Compound & System & Method & Remark & Result \\
\hline
H-covered 4H-SiC(0001) & reaction SiH3(g) + H* → SiH4(g) (abstraction by a radical) at a surface Si atom, 0.98 nm² cell & HSE06-D3(BJ)//r2SCAN+rVV10 & r2SCAN+rVV10 missed its lab check on barriers; a barrierless path may exist & energy barrier measured from the adsorbed state 0.16 eV; ΔE‡ measured from the infinitely separated reactants -0.08 eV; reverse reaction barrier relative to the adsorbed product state 0.15 eV; overall energy barrier including desorption (largest rise from any state to a later one) 0.20 eV \\
otherwise H-terminated Si(001)-(2×1) & reaction SiHCl3(g) → SiCl3* + H* (dissociative adsorption) at neighbouring atoms of two dimers in one row (bare Si and bare Si), 2.36 nm² cell & HSE06-D3(BJ)//r2SCAN+rVV10 & r2SCAN+rVV10 missed its lab check on barriers & energy barrier measured from the adsorbed state 0.10 eV; ΔE‡ measured from the infinitely separated reactants -0.44 eV; reverse barrier height E$_b$,rev 2.43 eV; overall barrier height, largest energy difference between any state and a later, higher one 0.10 eV \\
α-cristobalite SiO2(101) with 4.9 single silanols per nm² & reaction O-Ru(C5H5)* + N2H4 → O-Ru(NHNH2)* + CpH (co-reactant's ligand exchange; following O-H* + RuCp2 → O-Ru(C5H5)* + CpH; the grafted Ru is bonded to one O and one OH of the surface), 1.63 nm² cell & ωB97M-V//r2SCAN+rVV10 & r2SCAN+rVV10 missed its lab check on barriers; a spin crossing wasn't calculated & energy barrier measured from the adsorbed state 1.69 eV; ΔE‡ measured from the infinitely separated reactants 0.20 eV; reverse reaction barrier measured from an intermediate 0.48 eV; overall energy barrier including desorption (largest rise from any state to a later one) 4.27 eV \\
amorphous Si3N4 with 4.3 NH2 and 4.3 NH per nm², carrying the product of Mo(C6H6)2 → Mo(C6H6)* + C6H6 & reaction Mo(C6H6)* + H2 → Mo(H2)* + C6H6 (with the co-reactant's H-H bond parted), 1.16 nm² cell & HSE06-D3(BJ)//r2SCAN+rVV10 & not checked against measurements; a higher saddle may lie on the way; a lower path may exist; a structure isn't fully relaxed; includes a rearrangement of the surface; its edge-sharing tetrahedra may be unusually reactive; its electronic state is in doubt; one patch of a glass that a learned potential made; the adsorbed molecule has a nearly broken bond; the precursor's own reaction is doubtful; the products lie above the transition state; the saddle may be that of another motion; the slab has a lower form & reaction barrier from the adsorbed state 2.08 eV \\
amorphous HfO2 with 6.7 F per nm² & etch step *HfF4 + HCl(g) → *HfF4-Cl + H (on 1 O) (HCl splitting its H-Cl bond), at a site where one Hf atom starts bonded to O at 1.96, O at 2.03, O at 2.03, F at 2.16, F at 2.18, F at 2.25, F at 2.43 Å, 1.19 nm² cell & rev-vdW-DF2//r2SCAN+rVV10 & not checked against measurements; a barrierless path may exist; a higher saddle may lie on the way; one patch of a glass that a learned potential made; one site of one small amorphous model; the saddle covers only a later part of the step; the saddle may be that of another motion; the surface is metastable, as it has a lower form & barrier height measured from the initial state of the reaction path 0.37 eV; relative energy of the transition state, with the separated reactants as zero -0.44 eV \\
amorphous TiO2 with 4.1 OH per nm² & reaction O-H* + MoO2Cl2 → O-MoOCl2(OH)*, 1.46 nm² cell & rev-vdW-DF2//r2SCAN+rVV10 & r2SCAN+rVV10 missed its lab check on barriers; a lower path may exist; one patch of a glass that a learned potential made & reaction barrier from the adsorbed state 1.27 eV; transition-state level, with the zero of energy at the separated reactants 0.20 eV \\
Si$_{0.5}$Ge$_{0.5}$(001)-2×1 with H surface coverage, in-plane lattice constant fixed to that of Si (ε = −2.0%) & reaction Si2H6(g) + H* → SiH3* + SiH4(g) (exchange with a surface group; the molecule's Si atom gives one of its own H atoms to the leaving group, and takes the surface's) at a surface Si atom, 2.36 nm² cell & rev-vdW-DF2//r2SCAN+rVV10 & not checked against measurements; one random arrangement of the alloy & energy barrier measured from the adsorbed state 1.74 eV; ΔE‡ measured from the infinitely separated reactants 1.39 eV; reverse reaction barrier relative to the adsorbed product state 1.86 eV; overall energy barrier including desorption (largest rise from any state to a later one) 1.74 eV \\
AlN(10$\bar{1}$0) with NH$_2$ on every surface Al and H on every surface N, one per atom & reaction N-H* + Hf(NMe2)4 → N-Hf(NMe2)3* + HNMe2 (first ligand exchange), 0.93 nm² cell & HSE06-D3(BJ)//r2SCAN+rVV10 & r2SCAN+rVV10 missed its lab check on barriers; a higher saddle may lie on the way; crowded by its periodic images & energy barrier measured from the adsorbed state 0.73 eV; ΔE‡ measured from the infinitely separated reactants -0.41 eV; reverse reaction barrier relative to the adsorbed product state 0.84 eV; overall energy barrier including desorption (largest rise from any state to a later one) 0.73 eV \\
amorphous InGaZnO$_4$ with a surface OH density of 6.9 nm⁻² & reaction O-H* + BCl3 → O-BCl2* + HCl (first ligand exchange), 1.16 nm² cell & HSE06-D3(BJ)//r2SCAN+rVV10 & r2SCAN+rVV10 missed its lab check on barriers; a higher saddle may lie on the way; one patch of a glass that a learned potential made; other bonds change too; the products lie above the transition state; the saddle covers only part of the step & reaction barrier with respect to the adsorbed initial state 0.99 eV; energy of the activated complex with the isolated reactants taken as zero -1.45 eV; overall energy barrier including desorption (largest rise from any state to a subsequent one) 1.36 eV \\
amorphous Al2SiO5 & reaction Si-O + H2O → Si-OH + H-O of one molecule with one Si-O bond, mean over 3 typical bonds & r2SCAN+rVV10 & barely checked against measurements; a learned potential made the glass; probably about 0.2 eV too low, to judge by coupled cluster on molecules; the search is unsure in glasses with a metal; at some sites the attacked bond doesn't fully break; includes the molecule's move from another atom, where it may react more easily; at some sites a higher saddle may lie on the way & reaction barrier measured from the molecule's most stable state beside the bond 2.35 eV \\
otherwise H-terminated Ge(001)-(2×1) & reaction H2S(g) → SH* + H* (dissociative adsorption) at the two atoms of one dimer (bare Ge and bare Ge), 2.56 nm² cell & HSE06-D3(BJ)//r2SCAN+rVV10 with a ωB97M-V cluster correction & r2SCAN+rVV10 missed its lab check on barriers & energy barrier measured from the adsorbed state 0.50 eV; ΔE‡ measured from the infinitely separated reactants -0.20 eV; reverse barrier height E$_b$,rev 1.72 eV \\
amorphous Al$_2$O$_3$ with 7.2 OH/nm² & reaction Mo(C6H6)2 → Mo(C6H6)* + C6H6 at a full inhibitor layer of acetic acid (bound by AcOH + OH* → C2H3O2* + H2O; 5.4 per nm²), less one molecule per cell,, 1.11 nm² cell & r2SCAN+rVV10 & not checked against measurements; a lower path may exist; an unconfirmed saddle; one patch of a glass that a learned potential made; the reference layer relaxed to a lower form; the slab has a lower form & reaction barrier from the adsorbed state 1.70 eV \\
W(110) with 0.9 F/nm² on the terrace & etch step *WF2 + *F → WF3(g) (the W is an adatom, and takes F from the terrace), 1.13 nm² cell & RPBE//r2SCAN+rVV10 & not checked against measurements; a higher saddle may lie on the way & activation energy E$_a$ 0.46 eV; activation energy of the reverse reaction, measured from the adsorbed products 0.60 eV \\